Calculated properties

Within r2SCAN, SrBiO3 (P21/c) is found to have a mean on site force constant (Sr) of 102 N/m, a mean on site force constant (Bi) of 299 N/m and a mean on site force constant (O) of 114 N/m.
Within r2SCAN+rVV10, Sr3BiAs (Pmmn) is found to have a mean on site force constant (Sr) of 61 N/m, a mean on site force constant (Bi) of 61 N/m and a mean on site force constant (As) of 78 N/m.
LaIrP (I41md) was studied in r2SCAN, where its mean on site force constant (La) equals 94 N/m, its mean on site force constant (Ir) equals 114 N/m and its mean on site force constant (P) equals 138 N/m.
Within r2SCAN, LuN (Fm-3m) is found to have a mean on site force constant (Lu) of 224 N/m and a mean on site force constant (N) of 169 N/m.
Ba3Sr3As4P2 (P-62m) was studied in r2SCAN+rVV10, where its mean on site force constant (Ba) equals 78 N/m, its mean on site force constant (Sr) equals 69 N/m, its mean on site force constant (As) equals 89 N/m and its mean on site force constant (P) equals 91 N/m.
ScB4 (P4/mbm) was studied in r2SCAN, where its mean on site force constant (Sc) equals 76 N/m and its mean on site force constant (B) equals 356 N/m.
AgGaAl4S8 (P-42m) was studied in r2SCAN, where its mean on site force constant (Ag) equals 51 N/m, its mean on site force constant (Ga) equals 188 N/m, its mean on site force constant (Al) equals 201 N/m and its mean on site force constant (S) equals 158 N/m.
Within r2SCAN, vaterite-type ErBO3 (C2/c) is found to have a mean on site force constant (Er) of 242 N/m, a mean on site force constant (B) of 493 N/m and a mean on site force constant (O) of 319 N/m.